First-principles data

Q: What does r2SCAN meta-GGA give for Ge replacing P (GeP) (site 2 of 2) in monoclinic ordered InP₀.₆As₀.₄ [C2/m] (1-in-9 replacement)?
A: The near-Fermi-level density of states (DOS, window half-width ≈ 0.4 eV) is 0.465 states/eV per atom.

Task: estimate the MS-PBEl result for In replacing Mo (InMo) (site 2 of 2) in rhombohedral Mo₂Si₅C₇ [R3m] (12.5% In substitution).
Answer: near-Fermi-level density of states (DOS, window half-width ≈ 0.4 eV) 0.226 states/eV per atom

Q: What does r2SCAN-L give for a neutral missing Ca atom (VCa) (12-fold site) in trigonal Ca₃Au₂Zn₂Sb₄ [P-3m1] (simulation box of 44 atoms)?
A: The near-Fermi-level density of states (DOS, window half-width ≈ 0.4 eV) is 0.160 states/eV per atom.

Task: estimate the mBEEF result for Ag replacing Mg (AgMg) in hexagonal Mg₂Ni₃As [P6₃/mmc] (1-in-12 replacement).
Answer: near-Fermi-level density of states (DOS, window half-width ≈ 0.4 eV) 0.480 states/eV per atom

Task: estimate the r2SCAN meta-GGA result for cubic V₃CrPt₁₂ [Im-3m].
Answer: near-Fermi-level density of states (DOS, window half-width ≈ 0.4 eV) 0.929 states/eV per atom, spin polarization P close to the Fermi level 52.91 %, isotropic shear modulus μ (Hill approximation) 114.9 GPa, E_Hill 298.8 GPa, Γ-point frequency of the computational cell's topmost phonon branch 218.5 1/cm and largest atomic spin magnetic moment 3.446 Bohr magnetons

Task: estimate the mTASK result for tetragonal BaMgCuAs₂ [I-4m2].
Answer: near-Fermi-level density of states (DOS, window half-width ≈ 0.4 eV) 0.457 states/eV per atom

Task: estimate the r2SCAN+rVV10 result for Ag replacing Ta (AgTa) (13-fold site) in tetragonal Ta₂Se [P4/nmm] (1-in-16 replacement).
Answer: near-Fermi-level density of states (DOS, window half-width ≈ 0.4 eV) 0.438 states/eV per atom

Task: estimate the DFT (PBEsol) result for a neutral missing Te atom (VTe) in orthorhombic Cu₂GeSeTe₂ [Cmc2₁] (simulation box of 36 atoms) (remark: doubtful: it relaxed to a cell whose proportions differ from the given one's by over 8%).
Answer: near-Fermi-level density of states (DOS, window half-width ≈ 0.4 eV) 0.278 states/eV per atom

Task: estimate the r2SCAN meta-GGA result for Fe replacing Pd (FePd) in cubic PdIn [Pm-3m] (6.25% Fe substitution).
Answer: near-Fermi-level density of states (DOS, window half-width ≈ 0.4 eV) 0.350 states/eV per atom, spin polarization P close to the Fermi level -5.59 % and largest atomic spin magnetic moment 2.662 Bohr magnetons

Task: estimate the r2SCAN meta-GGA result for Mg replacing Ta (MgTa) (6-fold site) in Ta₄AlC₃ MAX phase (4.17% Mg substitution).
Answer: near-Fermi-level density of states (DOS, window half-width ≈ 0.4 eV) 0.242 states/eV per atom

Task: estimate the DFT (PBEsol) result for a neutral missing Ba atom (VBa) (site 2 of 2) in trigonal Ba₃CaSn₂O₉ [P-3m1] (simulation box of 30 atoms).
Answer: near-Fermi-level density of states (DOS, window half-width ≈ 0.4 eV) 0.984 states/eV per atom

Q: What does HSE06 hybrid DFT give for F substituting for S (site 3 of 3) in Cu3SbS4 [Pmn21] (1 in 16)?
A: The near-Fermi-level density of states (DOS, window half-width ≈ 0.4 eV) is 0.217 states/eV per atom.

Q: What does r2SCAN meta-GGA give for a neutral Sc vacancy in ScCu2Si2 [I4/mmm] (25-atom cell)?
A: The near-Fermi-level density of states (DOS, window half-width ≈ 0.4 eV) is 0.269 states/eV per atom.

Q: What does MS-PBEl give for rhombohedral LaYPS [R3m]?
A: The near-Fermi-level density of states (DOS, window half-width ≈ 0.4 eV) is 0.346 states/eV per atom.

Q: What does r2SCAN meta-GGA give for Hg replacing Au (HgAu) in blue gold (AuIn₂) (1-in-8 replacement)?
A: The near-Fermi-level density of states (DOS, window half-width ≈ 0.4 eV) is 0.314 states/eV per atom.

Q: What does HSE06 hybrid DFT give for Au substituting for Pt in Pt2PdSi4 [R-3m] (1 in 8)?
A: The near-Fermi-level density of states (DOS, window half-width ≈ 0.4 eV) is 0.247 states/eV per atom.

Q: What does HSE06 hybrid DFT give for a neutral missing Si atom (VSi) in orthorhombic Ca₂Pd₂Si [Fdd2] (simulation box of 30 atoms)?
A: The near-Fermi-level density of states (DOS, window half-width ≈ 0.4 eV) is 0.284 states/eV per atom.

Q: What does DFT (PBEsol) give for a neutral Co-on-Al antisite defect (CoAl) in trigonal Y₃CoAl₃Si₂ [P31m] (simulation box of 27 atoms)?
A: The near-Fermi-level density of states (DOS, window half-width ≈ 0.4 eV) is 0.487 states/eV per atom, the spin polarization P close to the Fermi level is -12.05 %, the net spin magnetization integrated over the cell is 1.516 Bohr magnetons and the largest atomic spin magnetic moment is 1.060 Bohr magnetons.

Q: What does DFT (PBEsol) give for a neutral missing Ge atom (VGe) in monoclinic La₂RhAl₄Ge₂ [C2/m] (simulation box of 36 atoms)?
A: The near-Fermi-level density of states (DOS, window half-width ≈ 0.4 eV) is 0.473 states/eV per atom.

Task: estimate the WC result for Sn replacing Sb (SnSb) in tetragonal Sr₂Pd₄P₃Sb [P-4m2] (1-in-4 replacement).
Answer: near-Fermi-level density of states (DOS, window half-width ≈ 0.4 eV) 0.502 states/eV per atom

Task: estimate the rSCAN result for a neutral W vacancy in ZrTa2WC4 [I-4m2] (32-atom cell).
Answer: near-Fermi-level density of states (DOS, window half-width ≈ 0.4 eV) 0.289 states/eV per atom

Task: estimate the DFT-LDA result for orthorhombic SrCaGaSi [Amm2].
Answer: near-Fermi-level density of states (DOS, window half-width ≈ 0.4 eV) 0.436 states/eV per atom

Task: estimate the DFT (PBEsol) result for monoclinic Nb₅Au [P2/m].
Answer: near-Fermi-level density of states (DOS, window half-width ≈ 0.4 eV) 0.915 states/eV per atom

Task: estimate the rVV10 result for monoclinic ScHf₃Te₈ [C2/m].
Answer: near-Fermi-level density of states (DOS, window half-width ≈ 0.4 eV) 0.287 states/eV per atom

Q: What does mBEEF give for W replacing Mo (WMo) (11-fold site) in monoclinic Mo₃Al₈ [C2/m] (1-in-9 replacement) (remark: doubtful: the average over energy may be far from the value at the Fermi level itself, and can even change the other way)?
A: The near-Fermi-level density of states (DOS, window half-width ≈ 0.4 eV) is 0.164 states/eV per atom.

Task: estimate the PBEsol+SOC result for monoclinic W₂Co₃Pt₄ [C2/m].
Answer: near-Fermi-level density of states (DOS, window half-width ≈ 0.4 eV) 0.892 states/eV per atom, largest atomic spin magnetic moment 1.127 Bohr magnetons and maximum absolute site-resolved orbital moment m_orb 0.031 Bohr magnetons

Q: What does SOGGA give for monoclinic WVS₂Se₂ [Pm]?
A: The near-Fermi-level density of states (DOS, window half-width ≈ 0.4 eV) is 0.321 states/eV per atom, the spin polarization P close to the Fermi level is -16.48 % and the largest atomic spin magnetic moment is 0.708 Bohr magnetons.

Q: What does r2SCAN+SOC give for La4Rh3 [I-43d] (remark: doubtful: the average over energy may be far from the value at the Fermi level itself, and can even change the other way)?
A: The near-Fermi-level density of states (DOS, window half-width ≈ 0.4 eV) is 0.554 states/eV per atom.

Task: estimate the MS0 result for tetragonal MnSi₂ [I4/mmm].
Answer: near-Fermi-level density of states (DOS, window half-width ≈ 0.4 eV) 0.181 states/eV per atom, spin polarization P close to the Fermi level 80.57 % and largest atomic spin magnetic moment 1.047 Bohr magnetons

Q: What does r2SCAN+rVV10 give for a neutral Mg vacancy (next to 12 Mg) in Mg14GaSn [P-6m2] (32-atom cell)?
A: The near-Fermi-level density of states (DOS, window half-width ≈ 0.4 eV) is 0.399 states/eV per atom.

Q: What does DFT-LDA give for Nb replacing vanadium (Nb_V) in hexagonal V₂NAs [P6₃/mmc] (1-in-16 replacement)?
A: The near-Fermi-level density of states (DOS, window half-width ≈ 0.4 eV) is 0.779 states/eV per atom.

Q: What does DFT (PBEsol) give for Ni replacing Co (NiCo) (6-fold site) in cubic Zr₄Co₇Ge₆ [Im-3m] (1-in-14 replacement)?
A: The near-Fermi-level density of states (DOS, window half-width ≈ 0.4 eV) is 0.585 states/eV per atom.